| Formula | Case | Method | Remark | Result |
|---|---|---|---|---|
| Al substituting for Si at the (114)[1-10] symmetric tilt grain boundary in C11b MoSi2 | substituting for Si 2.6 Å from the boundary plane, one solute atom per 0.81 nm² | r²SCAN | not checked against measurements | E_seg vs. substitutional solute in bulk MoSi2 (E_seg < 0: segregation favored) -0.01 eV |
| C substituting for Si at the coincidence interface of tetragonal MoSi2(110) with N-terminated WC-type TaN(0001) | one solute atom per 0.71 nm², matched at 4:9 surface cells, rotated by 0.1°, TaN strained by 2.8% and 2.5% | GGA-PBEsol | not checked against measurements; an idealized interface, with no sites tried inside the TaN | solute segregation energy to the energetically preferred site from a substitutional site in bulk MoSi2 (negative if bound) -1.74 eV |